First-principles data

Ni$_{3}$Cd$_{2}$Al$_{2}$ in I4/mmm, No. 139
functional: RPA on RPBE's orbitals, for r2SCAN's lowest face
surface formation energy calculated within the random-phase approximation (RPA): 0.96 J m-2

ZnGeN2 in P-4m2
functional: RPA on RPBE's orbitals, for r2SCAN's lowest face
surface formation energy calculated within the random-phase approximation (RPA): 2.01 J m-2

AlB in R3m, No. 160
functional: RPA on RPBE's orbitals, for r2SCAN+rVV10's lowest face
surface formation energy calculated within the random-phase approximation (RPA): 0.84 J m-2

Nb$_{3}$Bi in P4/nmm, No. 129
functional: RPA on RPBE's orbitals, for r2SCAN's lowest face
surface formation energy calculated within the random-phase approximation (RPA): 0.25 J m-2

HfZr$_{3}$CN$_{3}$ in Pm$\bar{3}$m, No. 221
functional: RPA on RPBE's orbitals, for r2SCAN's lowest face
surface formation energy calculated within the random-phase approximation (RPA): 1.87 J m-2

HfZrC2 in R-3m
functional: RPA on RPBE's orbitals, for r2SCAN's lowest face
surface formation energy calculated within the random-phase approximation (RPA): 2.07 J m-2

lithium borocarbide in P6$_{3}$/mmc, No. 194
functional: RPA on RPBE's orbitals, for r2SCAN's lowest face
surface formation energy calculated within the random-phase approximation (RPA): 1.46 J m-2

TiNbMo in P3m1
functional: RPA on RPBE's orbitals, for r2SCAN's lowest face
surface formation energy calculated within the random-phase approximation (RPA): 2.54 J m-2

YZrPd$_{2}$ in Amm2, No. 38
functional: RPA on RPBE's orbitals, for r2SCAN's lowest face
surface formation energy calculated within the random-phase approximation (RPA): 1.50 J m-2

W2RuN in P-6m2
functional: RPA on RPBE's orbitals, for r2SCAN's lowest face
surface formation energy calculated within the random-phase approximation (RPA): 2.92 J m-2

TiRe$_{2}$ in I4/mmm, No. 139
functional: RPA on RPBE's orbitals, for r2SCAN's lowest face
surface formation energy calculated within the random-phase approximation (RPA): 3.45 J m-2

Sr$_{4}$Hf$_{3}$O$_{10}$ in I4/mmm, No. 139
functional: RPA on RPBE's orbitals, for r2SCAN's lowest face
surface formation energy calculated within the random-phase approximation (RPA): 0.98 J m-2

HfRe in Pm$\bar{3}$m, No. 221
functional: RPA on RPBE's orbitals, for r2SCAN's lowest face
surface formation energy calculated within the random-phase approximation (RPA): 2.95 J m-2

PaAl3 in Pm-3m
functional: RPA on RPBE's orbitals, for r2SCAN's lowest face
surface formation energy calculated within the random-phase approximation (RPA): 1.53 J m-2

CoGaSn in F$\bar{4}$3m, No. 216
functional: RPA on RPBE's orbitals, for r2SCAN's lowest face
surface formation energy calculated within the random-phase approximation (RPA): 1.23 J m-2

Pt$_{2}$Cu in P$\bar{3}$m1, No. 164
functional: RPA on RPBE's orbitals, for r2SCAN's lowest face
surface formation energy calculated within the random-phase approximation (RPA): 1.54 J m-2

niobium phosphide in P$\bar{6}$m2, No. 187
functional: RPA on RPBE's orbitals, for r2SCAN's lowest face
surface formation energy calculated within the random-phase approximation (RPA): 2.45 J m-2

Hf$_{3}$CN in R3m, No. 160
functional: RPA on RPBE's orbitals, for r2SCAN's lowest face
surface formation energy calculated within the random-phase approximation (RPA): 1.99 J m-2